orthorhombic In2 La3 (Immm, #71), (010) biaxial strain, ε = -2.4% by HSE => softest optical mode frequency at q = 0 (negative if unstable) -25.11 1/cm
rhombohedral Cd7 S5 Se2 (R3m, #160) by GGA-PBEsol => softest optical mode frequency at q = 0 (negative if unstable) 20.81 1/cm, lattice thermal conductivity at 300 K, averaged over x, y and z 6.652 W/(m K), κ$_{lat}$ ⊥ c at 300 K 6.840 W/(m K), isotopically pure lattice thermal conductivity κ$_{pure}$ at 300 K, averaged over x, y and z 6.855 W/(m K)
tetragonal Ni2 Rh1 Ti1 (I4/mmm, #139), lattice fixed to that of TiRhCu$_2$ by MACE-MPA-0 (machine-learned potential) => softest optical mode frequency at q = 0 (negative if unstable) 113.6 1/cm
YRu2P2 (I4/mmm) by GGA-PBEsol => softest optical mode frequency at q = 0 (negative if unstable) 114.7 1/cm
orthorhombic C2 N1 V3 (Immm, #71), (001) biaxial strain, ε = +1% by MACE-MPA-0 (machine-learned potential) => softest optical mode frequency at q = 0 (negative if unstable) 108.2 1/cm
33R-SiC (R3m, #160), (11-20) biaxial strain, ε = -0.5% by GGA-PBEsol => softest optical mode frequency at q = 0 (negative if unstable) 81.84 1/cm, mean clamped-ion dielectric constant 7.163, directionally averaged long-wavelength refractive index 2.676 [experimental value: unstrained SiC (phase not stated): electronic permittivity 6.52 (300 K), refractive index 2.6 (at 1060 nm, 298 K)]
orthorhombic H5 K1 Na2 Zn1 (Immm, #71), (001) biaxial strain, ε = -1% by r²SCAN+D3(BJ)-ATM => softest optical mode frequency at q = 0 (negative if unstable) 87.99 1/cm, mean clamped-ion dielectric constant 3.839, directionally averaged long-wavelength refractive index 1.959
hexagonal C1 Ge1 (P-6m2, #187), (0001) biaxial strain, ε = -1% by r²SCAN => softest optical mode frequency at q = 0 (negative if unstable) 100.1 1/cm
monoclinic Cu1 Ta5 (C2/m, #12) by r²SCAN => softest optical mode frequency at q = 0 (negative if unstable) 100.2 1/cm
stannite Cu$_2$CdSiTe$_4$, +1.5% biaxial strain in (001), no Poisson relaxation by r²SCAN => softest optical mode frequency at q = 0 (negative if unstable) 46.54 1/cm
Ca3PN3 (P4/mmm) by r²SCAN => softest optical mode frequency at q = 0 (negative if unstable) -521.5 1/cm
ZrCo3B (Pm-3m) by GGA-PBEsol => softest optical mode frequency at q = 0 (negative if unstable) 125.2 1/cm
C40 CrSi$_2$, +4.5% [11-20] uniaxial strain by r²SCAN => softest optical mode frequency at q = 0 (negative if unstable) 200.3 1/cm
rhombohedral Pd1 Se2 Sn1 (R-3m, #166) by HSE => softest optical mode frequency at q = 0 (negative if unstable) 93.43 1/cm
rhombohedral Ca3SiO5 (R3m), -1.2% biaxial strain in the (10-10) plane by PET-OMAD-S+D3(BJ) (machine-learned potential) => softest optical mode frequency at q = 0 (negative if unstable) 47.62 1/cm
rhombohedral Al1 Ga3 In1 Sb5 (R3m, #160), (0001) biaxial strain, ε = +1% by PET-OMat-S (machine-learned potential) => softest optical mode frequency at q = 0 (negative if unstable) 28.32 1/cm